Computed values

With r2SCAN, we obtain for an O vacancy near the interface of monoclinic HfO2(001) on amorphous SiO2 (2.5 Å into the monoclinic HfO2 from interface 1, at a site bonded to 4 Hf, Fermi level at the VBM of monoclinic HfO2, against O2 molecules) (remark: one site in one model; not checked against measurements) an E_f (q = +2) of 1.01 eV, an E_f (q = +1) of 3.82 eV, an E_f (q = 0) of 6.56 eV, an E_f (q = -1) of 10.82 eV and an E_f (q = -2) of 15.51 eV.